Q: What does transition-state theory on optB88-vdW//r2SCAN+rVV10 give for the reaction O-H* + PH2(tBu) → O-PH(tBu)* + H2 (PH2(tBu) = (tert-butyl)phosphine) on methylated amorphous SiO2 (a model of SiOCH), with 2.8 Si-CH3 and 1.4 OH per nm² (1.45 nm² cell, gas at 10 Pa) (remark: r2SCAN+rVV10 missed its lab check on sticking probabilities; one patch of a glass that a learned potential made; the slab may have a lower form; with estimated vibrations)?
A: The lg(r_net / s⁻¹) per site, competing pathways excluded, T = 150 °C is -24.9, the lg(r_net / s⁻¹) per site, competing pathways excluded, T = 250 °C is -20.4, the lg(r_net / s⁻¹) per site, competing pathways excluded, T = 350 °C is -17.3 and the lg(r_net / s⁻¹) per site, competing pathways excluded, T = 450 °C is -15.0.